We ran mBEEF on BaSrIr2Rh4In8 (P2/m) and found that its average DOS within approximately ±0.4 eV of the Fermi level is 0.511 states/eV per atom.
When cubic spinel ZnGa₂O₄ (+1.5% biaxial strain in the (001) plane) is calculated with HSE06, the electron effective mass is 0.27 m_0.
We ran r2SCAN on Ca2CO4 (Pnma) (on the lattice of Ca2SiO4) and found that its hole conductivity effective mass (directional harmonic mean) is 2.422 m_0.
When triclinic SrCaSnGeSe₄ (P1̄, triclinic) is calculated with r²SCAN+rVV10 (remark: doubtful), the hole conductivity effective mass (directional harmonic mean) is 0.556 m_0.